First-principles data

formula & space group & system & functional & remark & net spin moment [Bohr magnetons per atom] \\
\hline
MnTe2 & #12 & - & rev-vdW-DF2 & - & 0.95 \\
HfReS2Se2 & P-3m1 & - & r2SCAN+SOC & - & 0.26 \\
FeNiSi & #194 & - & LDA & - & 0.41 \\
MnNi3Co3Pt & #99 & - & optB88-vdW & - & 1.28 \\
CoPd3In2 & #8 & - & HSEsol & - & 0.32 \\
Mn2NiMoO6 & #146 & at 2 GPa & GGA-PBEsol & doubtful & 0.66 \\
Nb3VO8 & #47 & -1.6% uniaxial strain along [100] & GGA-PBEsol & - & 0.17 \\
DyIBr & #11 & - & HISS & - & 1.33 \\
CsTiSe2 & #15 & -2% biaxial strain in the (100) plane & GGA-PBEsol & - & 0.25 \\
CuMoO4 & Cmcm & +2.4% uniaxial strain along [100] & optB88-vdW & - & 0.17 \\
tetragonal perovskite KMnF3 & #140 & +3% uniaxial strain along [001], other dimensions held & GGA-PBEsol & not the ground state & 1.00 \\
AgFeO2 & #194 & spins parallel & GGA-PBEsol & - & 0.26 \\
VPd6Au2 & #12 & +3% shear strain between [001] and [010] & HSE & - & 0.22 \\
Cu2CrGeSe4 & #121 & -3% biaxial strain in the (001) plane & r²SCAN & - & 0.48 \\
FeAg9Zn2 & #123 & on the lattice of FePd9Zn2 & GGA-PBEsol & - & 0.25 \\
WCu7 & #225 & on the lattice of WRh7 & LDA & doubtful & 0.00 \\